According to RPBE+D3, monoclinic Ag-Cu-Al compound AgCuAl3 (space group Cm) (uniaxial strain ε = +0.8% along [100]) has a density of states within about 0.2 eV of the Fermi level of 0.320 states/eV per atom.
According to DFT (PBE), tetragonal Ca-Hg-Sn compound CaHgSn2 (space group P4/mmm) has a density of states within about 0.2 eV of the Fermi level of 0.519 states/eV per atom.